DFT results

HSE06 on r²SCAN+rVV10 geometries gives a P-3m1 hexagonal La₂O₃ (0001) film, free-standing, 4 cation layers (1 oxygen each replaced by 2 fluorine on each side per 53 Å² cell, 2×2 in-plane supercell, Miller indices from a 3.9×3.9×6.1 Å cell) (remark: not checked against measurements; it may have no barrier to the lower form; only metastable; the k-mesh can miss a band edge) an ionization energy (IE) on the side with the higher vacuum energy of 6.38 eV, a surface ionization potential on the side where the vacuum level lies lower of 6.30 eV, an electron affinity E_ea of the termination with the higher vacuum energy of 1.44 eV, an E_EA on the low-vacuum-level side of the slab of 1.37 eV and a calculated E_gap (counting any surface states) of 4.94 eV.
r²SCAN with semicore states gives an O atom (bonded to 1 In and 2 Ga at 1.89 to 2.04 Å) in amorphous In-Ga-Zn oxide (In:Ga:Zn = 1:4:1) (defect-free, quenched sample 3) (remark: such values missed their lab check; a learned potential made the glass) a ¹⁷O C_Q of 6.14 MHz.
HISS predicts that missing O atom with S added, near the boundary of amorphous SiO₂ on amorphous InGaZnO₄ (within non-crystalline InGaZnO₄, 1.3 Å from interface no. 1) (remark: one site in one model; one charge is only metastable; the glass itself may hold the carrier; the passivant doesn't stay bonded at the defect; includes a wider rearrangement of the stack; an unsure charge correction; its depth differs with its charge; the same calculation in HSE06 missed its lab check) has a (+6/+5) charge transition level above the VBM of amorphous InGaZnO₄ of 3.66 eV.
r²SCAN with HSE06 band edges + a polaron self-interaction correction predicts that Zn on Si's site in Si2CN4 (Aea2) (with chemical potentials relative to the elements of -0.88 eV for Zn and -2.98 eV for Si) (remark: the host itself is unstable; the chemical potentials are unsure; not checked against measurements) has a defect formation energy ΔH_D,q (q = -1, E_F = E_V) of 5.05 eV.